{"formula": "amorphous In-Ga-Zn oxide (In:Ga:Zn = 1:4:1)", "case": "O atom (bonded to 1 In, 2 Ga and 1 Zn; 3.91 Å from the defect) at an O vacancy holding two H (charge 0; as two H on metals; the missing O was bonded to 1 In, 1 Ga and 1 Zn; nearest metals Ga at 1.7 Å, Zn at 2.1 Å, In at 2.3 Å, Ga at 3.3 Å and Ga at 3.7 Å)", "xc": "r²SCAN", "remark": "such values missed their lab check; a learned potential made the glass", "quadrupole coupling C_Q of ¹⁷O [MHz]": 3.90, "field-gradient asymmetry η": 0.85}